Simulation summary

Calculations on substitutional antimony in t-Te with r2SCAN+rVV10 with HSE06 band edges + a hydrogenic model with r2SCAN's band mass (remark: an unsure finite-size correction; spin-orbit coupling matters here, and is left out; this method missed its lab check) yield a (0/-1) CTL above the VBM of 0.00 eV and a (0/-1) CTL below the CBM of 0.61 eV. Calculations on an In atom (with a share of the trapped electrons; neighbours O at 2.15, 2.20 and 2.22 Å; nearest metal In at 2.85 Å; 2.95 Å from the defect) at interstitial H (charge -1; as a hydroxyl; nearest metals Ga at 2.7 Å, In at 2.8 Å, In at 2.8 Å, Zn at 2.9 Å and In at 2.9 Å) in glassy InGaZnO<sub>4</sub> with HSE06 ΔSCF on r2SCAN geometries (remark: not checked against measurements; a learned potential made the glass; it may ionize in a larger cell; metals trap two of the electrons, and in HSE06 such forms are almost never as stable as charge +1; without the cell's charged background, about 0.2 eV higher per unit of positive charge) yield a core-electron binding energy shift ΔCEBE of In 3d from the In mean in the defect-free film of -0.95 eV. With r2SCAN+rVV10, we obtain for the reaction Si-C + HF → Si-F + H-C of one molecule with one Si-C bond in amorphous SiOCN with 11% H (modelled as Si40O40N18C10H14) (at one 1.88 Å bond picked as typical, with the attacked Si bonded to 2 O, 1 N and 1 C, and the leaving C to 2 H and 2 Si at angles of 106°, 106° and 129° to the bond) (remark: barely checked against measurements; the glass is a bond-switching model; probably about 0.2 eV too low, to judge by coupled cluster on molecules) an E(TS) − E(free molecule) − E(empty glass) of 1.47 eV and an activation barrier ΔE‡ referenced to the molecule's most stable precursor state at the bond of 1.90 eV. Calculations on the reaction O-H* + HfCp2Me2 → O-Hf(C5H5)2Me* + CH4 (HfCp2Me2 = bis(cyclopentadienyl)dimethylhafnium) at a full inhibitor layer of butylphosphonic acid (bound by BuPO3H2 + OH* → PC4H10O3* + H2O; 3.4 per nm²) on a-SiO<sub>2</sub> with an OH site density of 4.1 sites/nm² (lateral cell area 1.45 nm², under 10 Pa of gas) with transition-state theory on optB88-vdW//r2SCAN+rVV10 (remark: not checked against measurements; from a constrained structure, not a true saddle; one patch of a glass that a learned potential made; the final products' energy is unknown; the slab has a lower form; with estimated vibrations) yield a log10 of the site-normalized net reaction rate in s⁻¹ at 150 °C, with competing channels neglected of -30.1, a log10 of the site-normalized net reaction rate in s⁻¹ at 250 °C, with competing channels neglected of -24.7 and a log10 of the site-normalized net reaction rate in s⁻¹ at 350 °C, with competing channels neglected of -21.1. With PBEsol, we obtain for Al<sub>3</sub>Ni<sub>5</sub> in Cmmm (a < b setting) (remark: not checked against measurements) an unbound Schottky defect formation energy per f.u. of 9.74 eV, an antisite pair formation energy (non-interacting defects) of 0.88 eV, a formation energy of an Ni Frenkel pair (isolated vacancy and interstitial) of 4.70 eV and a formation energy of an Al Frenkel pair (isolated vacancy and interstitial) of 5.95 eV. With ωB97M-V//ωB97X-D3(BJ), we obtain for gaseous Sn(SiH3)4 (name: tetrakis(silyl)tin) (remark: not checked against measurements) a VIE of 9.23 eV, a first adiabatic ionization energy of 8.38 eV, an AEA of 0.52 eV and a VDE of the anion of 1.76 eV. With r2SCAN+rVV10//rev-vdW-DF2, we obtain for the reaction Cu(acac)2* + H* → Cu(acac)* + Hacac* on Cu(111) (Hacac: acetylacetone (enol), acac: acetylacetonate) (remark: the same calculation in rev-vdW-DF2 missed its lab check; the saddle is only one stage's, and another may be higher; DFT didn't follow the whole path) an activation barrier with respect to the separately adsorbed reactants of 0.85 eV. With PBE0-D3(BJ)//ωB97X-D3(BJ), we obtain for the gas-phase dissociative electron attachment e⁻ + SnMe2(OH) → SnMe2 + OH⁻ (remark: not checked against measurements) a thermochemical threshold E<sub>th</sub>(0 K) of 1.23 eV.